Calculated properties

Task: estimate the rVV10 result for a sheet of InBiS (C2/m) (3 layers).
Answer: energy of cleavage 0.44 J/m2